| formula | system | theory | remark | result |
|---|---|---|---|---|
| a-InGaZnO4 cooled at a rate of 3 × 10¹² K/s | In atom (neighbours O at 2.07, 2.08, 2.21, 2.27, 2.31 and 2.37 Å; nearest metal Zn at 3.06 Å; 4.49 Å from the defect) at an O vacancy (charge +1; the missing O was bonded to 1 In, 1 Ga and 1 Zn; nearest metals Ga at 1.6 Å, Zn at 1.8 Å, In at 2.0 Å, Zn at 3.4 Å and In at 3.4 Å) | r2SCAN | not checked against measurements; a learned potential made the glass; this method's Ga and In couplings were 30 to 70% too small in two measured radicals; the isotropic part lacks core polarization; this form is never the stable one in HSE06 | isotropic ¹¹⁵In HFCC 147 MHz; principal value of A(¹¹⁵In) with the smallest magnitude 143 MHz; principal hyperfine parameter Aii of ¹¹⁵In (second largest in magnitude) 144 MHz; principal value of A(¹¹⁵In) with the largest magnitude 155 MHz |
| amorphous In-Ga-Zn-O (In:Ga:Zn = 1:2:1) | In atom (neighbours O at 2.09, 2.09, 2.15, 2.18, 2.24 and 2.34 Å; nearest metal Ga at 2.96 Å; 5.2 Å from the defect) at an O vacancy (charge +1; the missing O was bonded to 1 In and 2 Ga; nearest metals Ga at 1.7 Å, In at 2.7 Å, Ga at 2.9 Å, Ga at 3.0 Å and Zn at 3.1 Å) | LAK on r2SCAN geometries | not checked against measurements; a learned potential made the glass; the isotropic part lacks core polarization; this form is never the stable one in HSE06 | isotropic ¹¹⁵In HFCC 33.5 MHz; principal value of A(¹¹⁵In) with the smallest magnitude 32.1 MHz; principal hyperfine parameter Aii of ¹¹⁵In (second largest in magnitude) 32.3 MHz; principal value of A(¹¹⁵In) with the largest magnitude 36.2 MHz |
| a-In2O3 | In atom (neighbours O at 2.09, 2.11, 2.16, 2.17 and 2.24 Å; nearest metal In at 3.06 Å; 2.25 Å from the defect) at an O vacancy (charge +1; the missing O was bonded to 4 In; nearest metals In at 2.0 Å, In at 2.3 Å, In at 2.4 Å, In at 2.8 Å and In at 4.0 Å) | r2SCAN | not checked against measurements; a learned potential made the glass; it may ionize in a larger cell; this method's Ga and In couplings were 30 to 70% too small in two measured radicals; the isotropic part lacks core polarization; this form is never the stable one in HSE06 | isotropic ¹¹⁵In HFCC 279 MHz; principal value of A(¹¹⁵In) with the smallest magnitude 254 MHz; principal hyperfine parameter Aii of ¹¹⁵In (second largest in magnitude) 258 MHz; principal value of A(¹¹⁵In) with the largest magnitude 324 MHz |
| amorphous In-Ga mixed oxide with a molar In-to-Ga ratio of 1:2 | In atom (neighbours O at 2.09, 2.12, 2.19, 2.20, 2.33 and 2.38 Å; nearest metal Ga at 3.26 Å; 6.25 Å from the defect) at an O vacancy holding one H (charge 0; as H on metal; the missing O was bonded to 1 In and 2 Ga; nearest metals Ga at 1.6 Å, Ga at 1.7 Å, In at 2.9 Å, Ga at 3.1 Å and Ga at 3.2 Å) | r2SCAN | not checked against measurements; a learned potential made the glass; this method's Ga and In couplings were 30 to 70% too small in two measured radicals; the isotropic part lacks core polarization; this form is never the stable one in HSE06 | isotropic ¹¹⁵In HFCC 62.6 MHz; principal value of A(¹¹⁵In) with the smallest magnitude 60.1 MHz; principal hyperfine parameter Aii of ¹¹⁵In (second largest in magnitude) 60.5 MHz; principal value of A(¹¹⁵In) with the largest magnitude 67.2 MHz |
| amorphous In-Ga-Zn-O (In:Ga:Zn = 4:1:1) | In atom (neighbours O at 2.07, 2.08, 2.15 and 2.18 Å; nearest metal In at 3.16 Å; 1.89 Å from the defect) with the most spin in its sphere at an O vacancy holding one H (charge 0; as H on metal; the missing O was bonded to 3 In and 1 Ga; nearest metals In at 1.8 Å, In at 1.9 Å, In at 2.5 Å, In at 3.3 Å and In at 3.4 Å) | HSE06 on r2SCAN geometries | not checked against measurements; a learned potential made the glass; it may ionize in a larger cell; this method's Ga and In couplings were 30 to 70% too small in two measured radicals; the isotropic part lacks core polarization; this form is never the stable one in HSE06 | isotropic ¹¹⁵In HFCC 1840 MHz; principal value of A(¹¹⁵In) with the smallest magnitude 1779 MHz; principal hyperfine parameter Aii of ¹¹⁵In (second largest in magnitude) 1784 MHz; principal value of A(¹¹⁵In) with the largest magnitude 1957 MHz |
| amorphous In-Ga-Zn-O (In:Ga:Zn = 1:1:2) | In atom (neighbours O at 2.14, 2.16, 2.18, 2.21, 2.22 and 2.44 Å; nearest metal In at 3.20 Å; 5.08 Å from the defect) at an O vacancy (charge +1; the missing O was bonded to 2 In and 2 Zn; nearest metals Zn at 1.7 Å, In at 2.3 Å, In at 2.8 Å, Zn at 3.1 Å and Ga at 3.1 Å) | LAK on r2SCAN geometries | not checked against measurements; a learned potential made the glass; it may ionize in a larger cell; the isotropic part lacks core polarization; this form is never the stable one in HSE06 | isotropic ¹¹⁵In HFCC 91.0 MHz; principal value of A(¹¹⁵In) with the smallest magnitude 90.0 MHz; principal hyperfine parameter Aii of ¹¹⁵In (second largest in magnitude) 90.0 MHz; principal value of A(¹¹⁵In) with the largest magnitude 94.0 MHz |
| amorphous In-Ga mixed oxide with a molar In-to-Ga ratio of 2:1 | In atom (neighbours O at 2.15, 2.17, 2.21, 2.30, 2.42, 2.46 and 2.58 Å; nearest metal In at 3.08 Å; 4.04 Å from the defect) at an O vacancy (charge +1; the missing O was bonded to 4 In; nearest metals In at 1.9 Å, In at 2.1 Å, In at 2.3 Å, In at 2.5 Å and Ga at 3.4 Å) | r2SCAN | not checked against measurements; a learned potential made the glass; it may ionize in a larger cell; this method's Ga and In couplings were 30 to 70% too small in two measured radicals; the isotropic part lacks core polarization; this form is never the stable one in HSE06 | isotropic ¹¹⁵In HFCC 184 MHz; principal value of A(¹¹⁵In) with the smallest magnitude 183 MHz; principal hyperfine parameter Aii of ¹¹⁵In (second largest in magnitude) 184 MHz; principal value of A(¹¹⁵In) with the largest magnitude 184 MHz |
| amorphous In-Ga-Zn-O (In:Ga:Zn = 2:1:1) | In atom (neighbours O at 2.05, 2.06, 2.07, 2.12 and 2.48 Å; nearest metal Ga at 3.09 Å; 2.77 Å from the defect) at interstitial H (charge 0; as H on metal; nearest metals Zn at 1.7 Å, In at 2.1 Å, Zn at 2.6 Å, In at 2.8 Å and In at 3.0 Å) | HSE06 on r2SCAN geometries | a learned potential made the glass; the structure isn't a minimum in HSE06; this method's Ga and In couplings were 30 to 70% too small in two measured radicals; the isotropic part lacks core polarization; this form is never the stable one in HSE06 | isotropic ¹¹⁵In HFCC -42.6 MHz; principal value of A(¹¹⁵In) with the smallest magnitude -41.9 MHz; principal hyperfine parameter Aii of ¹¹⁵In (second largest in magnitude) -42.3 MHz; principal value of A(¹¹⁵In) with the largest magnitude -43.7 MHz |
| amorphous In-Ga-Zn-O (In:Ga:Zn = 10:1:1) | In atom (neighbours O at 2.04, 2.05, 2.09 and 2.24 Å; nearest metal Zn at 2.98 Å; 2.43 Å from the defect) at an O vacancy (charge +1; the missing O was bonded to 4 In; nearest metals In at 2.2 Å, In at 2.3 Å, In at 2.4 Å and In at 2.7 Å) | HSE06 on r2SCAN geometries | not checked against measurements; a learned potential made the glass; it may ionize in a larger cell; this method's Ga and In couplings were 30 to 70% too small in two measured radicals; the isotropic part lacks core polarization; this form is never the stable one in HSE06 | isotropic ¹¹⁵In HFCC 275 MHz; principal value of A(¹¹⁵In) with the smallest magnitude 273 MHz; principal hyperfine parameter Aii of ¹¹⁵In (second largest in magnitude) 275 MHz; principal value of A(¹¹⁵In) with the largest magnitude 278 MHz |
| amorphous In-Ga-Zn oxide (In:Ga:Zn = 5:1:6) | In atom (neighbours O at 2.07, 2.07, 2.13, 2.20 and 2.31 Å; nearest metal Ga at 3.21 Å; 3.05 Å from the defect) at interstitial H (charge 0; as H on metal; nearest metals Zn at 1.7 Å, Zn at 1.8 Å, Ga at 2.9 Å, In at 3.0 Å and Zn at 3.1 Å) | LAK on r2SCAN geometries | a learned potential made the glass; the structure isn't a minimum in HSE06; the isotropic part lacks core polarization; this form is never the stable one in HSE06 | isotropic ¹¹⁵In HFCC -51.5 MHz; principal value of A(¹¹⁵In) with the smallest magnitude -49.7 MHz; principal hyperfine parameter Aii of ¹¹⁵In (second largest in magnitude) -51.5 MHz; principal value of A(¹¹⁵In) with the largest magnitude -53.3 MHz |
| amorphous In-Ga-Zn oxide (In:Ga:Zn = 3:2:1) | In atom (neighbours O at 2.12, 2.14, 2.15 and 2.19 Å; nearest metal Zn at 3.10 Å; 2.06 Å from the defect) with the most spin in its sphere at an O vacancy (charge +1; the missing O was bonded to 3 In; nearest metals In at 2.1 Å, In at 2.2 Å, In at 2.3 Å, Ga at 3.0 Å and Ga at 3.4 Å) | LAK on r2SCAN geometries | not checked against measurements; a learned potential made the glass; it may ionize in a larger cell; the isotropic part lacks core polarization; this form is never the stable one in HSE06 | isotropic ¹¹⁵In HFCC 2453 MHz; principal value of A(¹¹⁵In) with the smallest magnitude 2380 MHz; principal hyperfine parameter Aii of ¹¹⁵In (second largest in magnitude) 2383 MHz; principal value of A(¹¹⁵In) with the largest magnitude 2597 MHz |
| amorphous In-Zn mixed oxide with a molar In-to-Zn ratio of 1:2 | In atom (neighbours O at 2.07, 2.12, 2.14, 2.19 and 2.24 Å; nearest metal Zn at 3.04 Å; 3.31 Å from the defect) at interstitial H (charge 0; as H on metal; nearest metals Zn at 1.7 Å, Zn at 1.8 Å, Zn at 2.5 Å, Zn at 3.1 Å and In at 3.3 Å) | r2SCAN | a learned potential made the glass; the structure isn't a minimum in HSE06; this method's Ga and In couplings were 30 to 70% too small in two measured radicals; the isotropic part lacks core polarization; this form is never the stable one in HSE06 | isotropic ¹¹⁵In HFCC -50.6 MHz; principal value of A(¹¹⁵In) with the smallest magnitude -49.7 MHz; principal hyperfine parameter Aii of ¹¹⁵In (second largest in magnitude) -50.3 MHz; principal value of A(¹¹⁵In) with the largest magnitude -51.8 MHz |
| amorphous In-Ga oxide (In:Ga = 3:1) | In atom (neighbours O at 2.09, 2.10, 2.13, 2.21 and 2.21 Å; nearest metal In at 3.24 Å; 2.32 Å from the defect) at an O vacancy (charge +1; the missing O was bonded to 3 In and 1 Ga; nearest metals Ga at 1.8 Å, In at 2.3 Å, In at 2.4 Å, In at 3.2 Å and In at 3.7 Å) | r2SCAN | not checked against measurements; a learned potential made the glass; it may ionize in a larger cell; this method's Ga and In couplings were 30 to 70% too small in two measured radicals; the isotropic part lacks core polarization; this form is never the stable one in HSE06 | isotropic ¹¹⁵In HFCC 158 MHz; principal value of A(¹¹⁵In) with the smallest magnitude 148 MHz; principal hyperfine parameter Aii of ¹¹⁵In (second largest in magnitude) 150 MHz; principal value of A(¹¹⁵In) with the largest magnitude 176 MHz |
| amorphous In-Ga-Zn-O (In:Ga:Zn = 5:1:3) | metal with the most spin at an O vacancy (charge +1) | LAK on r2SCAN geometries | not checked against measurements; a learned potential made the glass; the isotropic part lacks core polarization; such forms are almost never the stable ones; most sites may ionize in a larger cell; some sites aren't minima in HSE06; some sites ionize in HSE06 | isotropic ¹¹⁵In hyperfine coupling (mean over 7 sites where that is In) 2489 MHz; A_iso(¹¹⁵In) (min. of 7 sites where that metal is In) 755 MHz; highest ¹¹⁵In Fermi contact hyperfine coupling over 7 sites where the metal in question is In 4137 MHz; scatter (1σ) of the isotropic ¹¹⁵In hyperfine coupling (over 7 sites where that is In) 1359 MHz; isotropic ¹¹⁵In hyperfine coupling (mean over the 4 sites where it's bonded to 4 O) 2633 MHz; isotropic ¹¹⁵In hyperfine coupling (mean over the 3 sites where it's bonded to 5 O) 2297 MHz |
| amorphous In-Ga-Zn-O (In:Ga:Zn = 1:3:2) | In atom (neighbours O at 2.03, 2.03, 2.04 and 2.09 Å; nearest metal Zn at 2.91 Å; 4.6 Å from the defect) at an O vacancy (charge +1; the missing O was bonded to 2 Ga and 1 Zn; nearest metals Ga at 1.9 Å, Ga at 1.9 Å, Zn at 2.8 Å, Ga at 3.2 Å and Ga at 3.3 Å) | LAK on r2SCAN geometries | not checked against measurements; a learned potential made the glass; the isotropic part lacks core polarization; this form is never the stable one in HSE06 | isotropic ¹¹⁵In HFCC 38.0 MHz; principal value of A(¹¹⁵In) with the smallest magnitude 33.4 MHz; principal hyperfine parameter Aii of ¹¹⁵In (second largest in magnitude) 33.6 MHz; principal value of A(¹¹⁵In) with the largest magnitude 47.1 MHz |
| amorphous In-Ga-Zn-O (In:Ga:Zn = 4:2:3) | In atom (neighbours O at 2.06, 2.10, 2.11, 2.17 and 2.22 Å; nearest metal In at 3.24 Å; 4.01 Å from the defect) at an O vacancy (charge +1; the missing O was bonded to 2 In and 1 Ga; nearest metals Ga at 1.7 Å, In at 2.0 Å, In at 2.1 Å, In at 3.1 Å and Ga at 3.2 Å) | r2SCAN | not checked against measurements; a learned potential made the glass; this method's Ga and In couplings were 30 to 70% too small in two measured radicals; the isotropic part lacks core polarization; this form is never the stable one in HSE06 | isotropic ¹¹⁵In HFCC 184 MHz; principal value of A(¹¹⁵In) with the smallest magnitude 179 MHz; principal hyperfine parameter Aii of ¹¹⁵In (second largest in magnitude) 179 MHz; principal value of A(¹¹⁵In) with the largest magnitude 193 MHz |
| amorphous In-Ga-Zn-O (In:Ga:Zn = 3:1:2) | In atom (neighbours O at 2.09, 2.09, 2.10 and 2.19 Å; nearest metal In at 2.98 Å; 2.17 Å from the defect) at an O vacancy (charge +1; the missing O was bonded to 3 In and 1 Ga; nearest metals In at 2.0 Å, In at 2.2 Å, In at 2.3 Å, Ga at 2.9 Å and Zn at 3.2 Å) | HSE06 on r2SCAN geometries | not checked against measurements; a learned potential made the glass; this method's Ga and In couplings were 30 to 70% too small in two measured radicals; the isotropic part lacks core polarization; this form is never the stable one in HSE06 | isotropic ¹¹⁵In HFCC 1045 MHz; principal value of A(¹¹⁵In) with the smallest magnitude 983 MHz; principal hyperfine parameter Aii of ¹¹⁵In (second largest in magnitude) 986 MHz; principal value of A(¹¹⁵In) with the largest magnitude 1167 MHz |
| amorphous In-Ga oxide (In:Ga = 1:1) | In atom (neighbours O at 2.04, 2.05 and 2.11 Å; nearest metal Ga at 3.02 Å; 1.97 Å from the defect) at an O vacancy holding one H (charge 0; as H on metal; the missing O was bonded to 3 Ga; nearest metals Ga at 1.8 Å, In at 2.0 Å, Ga at 2.7 Å, Ga at 3.3 Å and Ga at 3.4 Å) | r2SCAN | not checked against measurements; a learned potential made the glass; this method's Ga and In couplings were 30 to 70% too small in two measured radicals; the isotropic part lacks core polarization; this form is never the stable one in HSE06 | isotropic ¹¹⁵In HFCC 759 MHz; principal value of A(¹¹⁵In) with the smallest magnitude 685 MHz; principal hyperfine parameter Aii of ¹¹⁵In (second largest in magnitude) 696 MHz; principal value of A(¹¹⁵In) with the largest magnitude 896 MHz |